Computed values

substitutional Ni on the Mo site at the (112)[1-10] symmetric tilt grain boundary of C11b MoSi2, areal solute density 2.44 atoms/nm²
functional: r²SCAN
minimum Ni-Si distance: 2.35 Å
minimum Ni-Mo distance: 2.97 Å
QTAIM (Bader) atomic charge of the Ni solute: -0.32 e
normal expansion relative to the clean grain boundary: -0.02 Å

Ni substituting for Co at the Σ11 (113)[1-10] symmetric tilt grain boundary in fluorite CoSi2, areal solute density 1.07 atoms/nm²
functional: r²SCAN
remark: the solute's site lies off the boundary plane
minimum Ni-Si distance: 2.32 Å
minimum Ni-Co distance: 2.53 Å
normal expansion relative to the clean grain boundary: 0.00 Å

NiSi (#62), MnP structure with b < a < c, under (001) biaxial tension, equal in-plane strains, zero out-of-plane normal stress
functional: r²SCAN
shortest interatomic distance d(Ni–Si) at the highest stress for pairs that were neighbours before straining: 2.32 Å
maximum Ni–Si bond length at peak stress (bonds as defined in the unstrained crystal): 2.64 Å